Calculated properties

Calculations on rhombohedral ordered HgS0.5Te0.5 [No. 160] (on the lattice of Cd2STe) with DFT-LDA yield a stiffness matrix element C33 of 89.79 GPa, a stiffness matrix element C44 of 9.50 GPa, a Poisson's ratio (Hill) of 0.399, a longitudinal sound speed in the polycrystalline material of 3.006 km s⁻¹, a speed of sound (shear waves, polycrystal) of 1.232 km s⁻¹ and a Debye temperature ΘD from the average sound velocity of 135.5 K. Calculations on tetragonal ZnO [No. 136] with DFT (PBE) yield a stiffness matrix element C33 of 210.4 GPa and a stiffness matrix element C44 of 33.49 GPa. With DFT (PBE), we obtain for Sr2TiPbO6 [P4/mmm] a stiffness matrix element C33 of 248.6 GPa and a stiffness matrix element C44 of 65.04 GPa. With r2SCAN meta-GGA, we obtain for Cu2ScGaO4 [P-3m1] a stiffness matrix element C33 of 447.9 GPa, a stiffness matrix element C44 of 24.84 GPa, a Poisson's ratio (Hill) of 0.349, a longitudinal sound speed in the polycrystalline material of 6.582 km s⁻¹, a speed of sound (shear waves, polycrystal) of 3.170 km s⁻¹ and a Debye temperature ΘD from the average sound velocity of 464.6 K. Calculations on rhombohedral CuNbO3 [No. 167] with DFT (PBEsol) yield a stiffness matrix element C33 of 277.7 GPa, a stiffness matrix element C44 of 55.69 GPa, a highest Γ-point phonon frequency of the simulation cell of 781.8 cm⁻¹, a Poisson's ratio (Hill) of 0.411, a longitudinal sound speed in the polycrystalline material of 6.787 km s⁻¹ and a speed of sound (shear waves, polycrystal) of 2.634 km s⁻¹. Calculations on tetragonal ordered Ga0.75Al0.25P [No. 115] with r2SCAN meta-GGA yield a stiffness matrix element C33 of 140.6 GPa, a stiffness matrix element C44 of 70.99 GPa, a Poisson's ratio (Hill) of 0.238, a theoretical Vickers hardness (Hv, empirical model) of 8.476 GPa, a longitudinal sound speed in the polycrystalline material of 6.667 km s⁻¹ and a speed of sound (shear waves, polycrystal) of 3.908 km s⁻¹. Calculations on hexagonal W3HfS4Se4 [No. 187] with GFN1-xTB (tight binding) yield a stiffness matrix element C33 of 79.44 GPa and a stiffness matrix element C44 of 10.94 GPa. Calculations on rhombohedral W3CP2 [No. 155] (on the lattice of Ta3CP2) with DFT (PBEsol) yield a stiffness matrix element C33 of 415.9 GPa and a stiffness matrix element C44 of 136.1 GPa.